r2SCAN gives a Bi dopant on a Mg site in MgO (defect charge of +1) an on-site force constant of Bi (in any direction) of 22.6 eV/Å².